Crystal & Symmetry & System & Method & Remark & Result & experiment \\
\hline
tetragonal La1 Nb1 O4 & I4_1/a, no. 88 & missing O atom (v(O)) & r²SCAN, against HSE06's band edges & - & depth of the V_O donor level below the conduction band edge 1.76 eV; acceptor energy level E_A measured from the top of the valence band 4.96 eV; depth of the defect's deepest level from the nearer band edge 2.55 eV & - \\
orthorhombic Ge2 Lu6 Pd1 Si8 & Pmm2, no. 25 & - & r²SCAN & - & shear modulus 56 GPa; modulus of elasticity 142 GPa & - \\
monoclinic In2Ge2O7 & - & - & r²SCAN+rVV10 & - & conduction-band effective mass 0.27 mₑ & - \\
Na2ZnNiO4 & P2/c & - & r²SCANh & - & mean atomic volume 9.9 A^3/atom & - \\
triclinic Ag15 Al7 B8 Gd1 Li1 O32 & P1, no. 1 & - & r²SCAN & the magnetic order is undecided & net spin moment 0.11 μ_B/atom & - \\
rhombohedral Al6 Be2 Cs1 O18 Sc1 V2 & R-3m, no. 166 & - & r²SCAN & - & E_form -3.08 eV per atom & - \\
monoclinic B1 Li1 O5 Te1 & Cc, no. 9 & - & r²SCAN & - & theoretical bandgap 3.09 eV & - \\
tetragonal Sb1 Ta2 & P4/nmm, no. 129 & - & r²SCAN+rVV10 & - & mean atomic volume 21.0 A^3/atom & - \\
PrCoSn2 & P21/m & (101) surface & r²SCAN & - & γ_surf 0.95 J/m^2 & - \\
K6Li4Ba5Mg5H30 & R-3m & - & r²SCAN & - & E_form -0.46 eV per atom & - \\
hexagonal Au1 Cs2 & P6_3/mmc, no. 194 & - & r²SCAN+rVV10 & - & E_form -0.14 eV per atom & - \\
rhombohedral Bi1 Li1 Se1 Te1 & R3m, no. 160 & - & HSE06 with spin-orbit coupling & - & difference between the direct and fundamental band gaps (HSE06+SOC) 0.02 eV; SOC-induced band gap narrowing (HSE06) 0.98 eV & - \\
trigonal Ag2 O6 Si1 Zn3(2-1-12) slab & P31m, no. 157 & - & r²SCAN & may be polar & γ_surf 0.89 J/m^2 & - \\
trigonal Cs2 Sr4 Te5 & P-3m1, no. 164 & - & r²SCAN+rVV10 & - & mean atomic volume 40.9 A^3/atom & - \\
triclinic Al8 As5 Ga2 P5 & P1, no. 1 & Si-for-P substitution (Si(P)) & the study of a defect (r²SCAN, against HSE06's band edges) & - & E_form (mid-gap Fermi level, growth conditions favoring the defect) 0.88 eV & - \\
orthorhombic Al2 Ir3 Li2 Ru3 Sn3 Ta5(105) slab & Imm2, no. 44 & - & r²SCAN & may be polar & γ_surf 2.25 J/m^2 & - \\
calcite-type CdCO3 & - & - & HSE & - & E_form -1.42 eV per atom & formation enthalpy = -750.6 kJ/mol (otavite, 298 K) \\
rhombohedral Ba13 O39 W10 & R-3m, no. 166 & - & r²SCAN & the magnetic order is undecided & maximum local magnetic moment 0.37 μ_B; net magnetization 0.00 T; modulus of the electron spin polarization P(E_F) 0.00 %; energy of the lowest non-ferromagnetic order relative to the ferromagnetic state -3 meV per magnetic atom & - \\
orthorhombic Al3 C3 Dy1 & Pnma, no. 62 & - & r²SCAN+rVV10 & 4f moments left out & net spin moment 0.00 μ_B/atom & - \\
Pt3In3Ge4 & Im-3m & (110) surface & r²SCAN & - & γ_surf 0.77 J/m^2 & - \\
monoclinic Cd6 Sb2 Te4 Zn1(001) slab & P2_1/c, no. 14 & - & r²SCAN+rVV10 & perhaps lowered by a distortion & γ_surf 0.46 J/m^2 & - \\
Mg2NiPt & Fm-3m & (331) surface & r²SCAN & - & γ_surf 1.53 J/m^2 & - \\
tetragonal Cu1 Mg1 P1 S4 & I-4, no. 82 & - & HSE & - & theoretical smallest direct band-gap energy E_g,dir 3.57 eV & - \\
orthorhombic As8 Ca3 Fe8 La1 & P222, no. 16 & - & r²SCAN & - & maximum local magnetic moment 2.85 μ_B; net magnetization 0.00 T; modulus of the electron spin polarization P(E_F) 0.00 %; energy of the lowest non-ferromagnetic order relative to the ferromagnetic state -115 meV per magnetic atom & - \\
Si3P4 & I-42m & carriers: electrons & full matrix elements in PBEsol, on HSE06's bands & - & full-matrix-element electron mobility 240 cm²/(V s) & - \\
orthorhombic Ca8 Sb2 Te5 & Cmcm, no. 63 & - & r²SCAN+rVV10 & - & shear modulus 16 GPa; modulus of elasticity 43 GPa & - \\
monoclinic S3 Zr1 & P2_1/m, no. 11 & - & r²SCAN+rVV10 & - & donor level depth E_C − E_D (hydrogenic model) 202.4 meV; effective Bohr radius of a hydrogenic donor 3.8 Å; effective static dielectric constant seen by a point charge 9.6 & - \\
rhombohedral Cr3 In2 O12 & R-3, no. 148 & - & r²SCAN & - & mean atomic volume 16.7 A^3/atom & - \\
orthorhombic Bi1 O4 Sc1(010) slab & Cmmm, no. 65 & - & HSE06, as a correction to r²SCAN+rVV10 & - & HSE06-calculated ionization energy (IE) 8.61 eV; EA (HSE06) 6.81 eV & - \\
orthorhombic B1 F8 Sb1(201) slab & Cmcm, no. 63 & - & r²SCAN+rVV10 & - & γ_surf 0.12 J/m^2 & - \\
orthorhombic Ag3 Se1 Ta1 Te3 & Cmc2_1, no. 36 & H at an interstitial site (H(i)) & r²SCAN, against HSE06's band edges & - & donor transition level below the conduction band minimum 1.37 eV; depth of the defect's deepest level from the nearer band edge 0.76 eV; acceptor energy level E_A measured from the top of the valence band 0.76 eV; defect formation energy of interstitial hydrogen in the +1 charge state for E_F at the top of the valence band 1.50 eV & - \\
tetragonal Ga1 O6 Pt2(111) slab & P4_2/mnm, no. 136 & - & r²SCAN & - & γ_surf 1.81 J/m^2 & - \\